Simulation summary

ordered Sn$_{0.25}$Ge$_{0.75}$S$_{0.25}$Te$_{0.75}$ (Pm) was studied in r2SCAN, where its volume per atom equals 28 Å³/atom. Si substituting for As (site 1 of 2) in Sc6P2As3Sb (P-1) (1 in 9) was studied in r2SCAN, where its substitution energy equals 2.3 eV. Within r2SCAN+rVV10, a Fe-for-Ti substitution (site 2 of 2) in Ni3Ti-type TiPt$_{3}$ (1 in 8) is found to have a DOS near E$_{F}$ (about ±0.4 eV) of 0.502 states/eV per atom, a spin polarisation near the Fermi level of -14.98 %, a total spin magnetic moment of the cell of 5.076 μB and a largest local magnetic moment (spin contribution) of 3.648 μB. ordered CsK$_{0.5}$Rb$_{0.5}$Te$_{3}$ (Cm) was studied in PBEsol, where its volume per atom equals 40 Å³/atom. Within PET-MAD-S 1.6 (machine-learned potential), a neutral C vacancy defect (site 2 of 3) in Hf$_{3}$Ta$_{2}$C$_{5}$ (C2/m) (30-atom cell, from the pure elements) is found to have an energy of formation of 1.2 eV. a (100)-oriented ordered PbS$_{0.8}$Se$_{0.2}$ surface (I4/m) (9.4 Å film) was studied in PBEsol, where its calculated minimum direct energy gap equals 0.938 eV. MgRuIrSn (F$\bar{4}$3m) was studied in TPSS, where its DOS near E$_{F}$ (about ±0.4 eV) equals 0.442 states/eV per atom. Al$_{5}$Sb$_{3}$Se$_{3}$ (Pmm2) was studied in r2SCAN, where its m$_{h}$* (harmonic average over directions) equals 0.285 m_e. Within PET-OMat-S (machine-learned potential), a neutral Sn-on-Au antisite defect (6-fold site) in Au$_{7}$GaSn$_{2}$Sb$_{2}$ (I4/mmm) (24-atom cell, from the pure elements) is found to have an energy of formation of 0.5 eV. Within PET-OMAD-S (machine-learned potential), a (10$\bar{1}$0)-oriented YScPd surface (P$\bar{6}$2m) (18.3 Å film) is found to have a surface energy σ of 1.2 J/m^2. Within WC, a (10$\bar{1}$1)-oriented Sc$_{2}$Hf$_{2}$Co$_{3}$ surface (R$\bar{3}$m) (11.2 Å film) is found to have a WF of 2.8 eV. a (11$\bar{2}$0)-oriented BaPdAgZn surface (R3m) (11.2 Å film) was studied in OFR2, where its WF equals 3.0 eV.